{"compound": "4H-silicon carbide", "space_group": "P6₃mc, #186", "system": "B(Si)-Al(Si) associate, most favourable atomic arrangement for each defect charge", "method": "HSE06", "remark": "the pair may not be bound; not checked against measurements", "relaxation volume for q = -2, EF at the VBM [Å3]": -2.2, "ΔV_rel (q = -2, EF = EC) [Å3]": -3.0, "linear strain dependence of the formation energy under in-plane biaxial tension on (001), defect charge -2, Fermi level pinned at the valence band edge [meV/%]": 122, "strain derivative of the defect formation energy for uniaxial stress along [100] (tensile strain positive), charge state -2, EF at the VBM, minimum over defect orientations [meV/%]": 44, "formation energy change per unit tensile strain under [100] uniaxial stress, highest value over orientations, q = -2, EF at the valence band maximum [meV/%]": 53}
{"compound": "3C-gallium(III) phosphide", "system": "Mg(Ga)-Cd(Ga) associate, most favourable atomic arrangement for each defect charge", "method": "HSE06", "remark": "not checked against measurements", "relaxation volume ΔV_rel of the 0 charge state [Å3]": 15.7, "minimum dE_f/dε over defect orientations for biaxial tensile strain in the (001) plane, charge state 0 [meV/%]": -133, "maximum dE_f/dε over defect orientations for biaxial tensile strain in the (001) plane, charge state 0 [meV/%]": -29, "rate of change of the formation energy with uniaxial-stress tensile strain along [110], q = 0, lowest value over orientations [meV/%]": -91, "strain derivative of the defect formation energy for uniaxial stress along [110] (tensile strain positive), charge state 0, maximum over defect orientations [meV/%]": 63}
{"compound": "monoclinic gallia", "system": "Ge(Ga)-C(O) associate, most favourable atomic arrangement for each defect charge", "method": "DD-r2SCAN", "remark": "not checked against measurements", "relaxation volume ΔV_rel of the 0 charge state [Å3]": 3.6}
{"compound": "quartz (silicon dioxide)", "space_group": "P3₂21, #154", "system": "S(O)-Hf(Si) associate, most favourable atomic arrangement for each defect charge", "method": "HSE06", "remark": "not checked against measurements", "relaxation volume ΔV_rel of the 0 charge state [Å3]": 45.8, "formation energy sensitivity to equibiaxial tensile strain in the (001) plane for the defect with charge 0, ∂E_form/∂ε [meV/%]": -175, "rate of change of the formation energy with uniaxial-stress tensile strain along [100], q = 0, lowest value over orientations [meV/%]": -121, "strain derivative of the defect formation energy for uniaxial stress along [100] (tensile strain positive), charge state 0, maximum over defect orientations [meV/%]": -17}
{"compound": "zincblende gallium(III) arsenide", "system": "Sᵢ center, most stable configuration on the diffusion path", "method": "r2SCAN", "remark": "this method missed its lab check", "relaxation volume ΔV_rel of the 0 charge state [Å3]": 23.9}
{"compound": "MoN (molybdenum mononitride)", "space_group": "Pnma, #62", "system": "C trapped at a vacancy of Mo, 1-fold N-coordinated C, matrix N moved away from the lattice positions", "method": "r2SCAN", "remark": "rough, from a coarse k-mesh", "relaxation volume [Å3]": 1.3}
{"compound": "bcc Fe", "space_group": "Im-3m", "system": "W on Fe's site", "method": "PBEsol", "remark": "the same calculation in RPBE missed its lab check", "relaxation volume [Å3]": 6.0, "biaxial strain coefficient of the formation energy, (110) plane, tensile strain positive [meV/%]": -105, "formation energy change per unit tensile strain under [100] uniaxial stress [meV/%]": -26}
{"compound": "zircon-type hafnium orthosilicate", "system": "Si(Hf)-P(Si) associate, most favourable atomic arrangement for each defect charge", "method": "HSE06", "remark": "not checked against measurements", "relaxation volume ΔV_rel of the 0 charge state [Å3]": -1.2}
{"compound": "wurtzite GaN", "space_group": "P63mc", "system": "Cd on Ga's site next to interstitial Li, in its lowest form at each charge", "method": "HSEsol", "remark": "not checked against measurements", "relaxation volume for q = +1, EF at the VBM [Å3]": 12.2, "ΔV_rel (q = +1, EF = EC) [Å3]": 18.1, "linear strain dependence of the formation energy under in-plane biaxial tension on (001), defect charge +1, Fermi level pinned at the valence band edge [meV/%]": -232, "strain derivative of the defect formation energy for uniaxial stress along [100] (tensile strain positive), charge state +1, EF at the VBM, minimum over defect orientations [meV/%]": -99, "formation energy change per unit tensile strain under [100] uniaxial stress, highest value over orientations, q = +1, EF at the valence band maximum [meV/%]": -67}
{"compound": "CaF2", "space_group": "Fm-3m", "system": "interstitial Br, in the lowest form on its migration path", "method": "HSE06", "remark": "not checked against measurements", "relaxation volume for q = +1, EF at the VBM [Å3]": 34.8, "ΔV_rel (q = +1, EF = EC) [Å3]": 47.0}
{"compound": "C (carbon)", "space_group": "Fd3̄m, #227", "system": "B on C's site at the intrinsic stacking fault on (111), q = 0, impurity together with the carrier it contributes, as at high dopant concentration", "method": "r2SCAN (VASP)", "relaxation volume far from the fault [Å3]": 1.7}
{"compound": "Al₃Li", "space_group": "Pm3̄m, #221", "system": "added Al atom, occupying a Li site after displacing its Li atom", "method": "r2SCAN", "ΔV_rel, 216-site supercell [Å3]": 16.6, "shortest defect–Li distance [angstrom]": 2.83, "Bader charge on the Al point-defect atom [e]": 0.14}
{"compound": "corundum (aluminium oxide)", "system": "Zr(Al)-Y(Al) associate, most favourable atomic arrangement for each defect charge", "method": "DD-r2SCAN", "remark": "not checked against measurements", "relaxation volume for q = -1, EF at the VBM [Å3]": 29.1, "ΔV_rel (q = -1, EF = EC) [Å3]": 21.0}
{"compound": "Nb₂N (diniobium nitride)", "space_group": "P3̄1m, #162", "system": "Clᵢ center, alternative low-energy Cl site with 6 Nb + 1 N neighbours, host N atoms pushed off their lattice sites, 2.07 Å from the closest ideal Nb site", "method": "r2SCAN", "remark": "rough, from a coarse k-mesh", "relaxation volume [Å3]": 13.9}
{"compound": "polar orthorhombic hafnium dioxide", "space_group": "Pca2₁, #29", "system": "Y(Hf)-Si(Hf) associate, most favourable atomic arrangement for each defect charge", "method": "HSE06", "remark": "the pair may not be bound; not checked against measurements", "relaxation volume for q = -3, EF at the VBM [Å3]": 16.2, "ΔV_rel (q = -3, EF = EC) [Å3]": 11.9, "linear strain dependence of the formation energy under in-plane biaxial tension on (001), defect charge -3, Fermi level pinned at the valence band edge [meV/%]": -361, "dE_f/dε (uniaxial stress ∥ [100], tensile ε > 0, q = -3, EF = E_VBM) [meV/%]": -56}
{"compound": "ZrSiO4", "space_group": "I41/amd", "system": "P on Si's site next to a vacancy of O, in its lowest form at each charge", "method": "DD-r2SCAN", "remark": "the spin is unsure; not checked against measurements", "relaxation volume for q = -1, EF at the VBM [Å3]": -1.2, "ΔV_rel (q = -1, EF = EC) [Å3]": -5.5, "linear strain dependence of the formation energy under in-plane biaxial tension on (001), defect charge -1, Fermi level pinned at the valence band edge [meV/%]": 67, "strain derivative of the defect formation energy for uniaxial stress along [100] (tensile strain positive), charge state -1, EF at the VBM, minimum over defect orientations [meV/%]": 11, "formation energy change per unit tensile strain under [100] uniaxial stress, highest value over orientations, q = -1, EF at the valence band maximum [meV/%]": 53}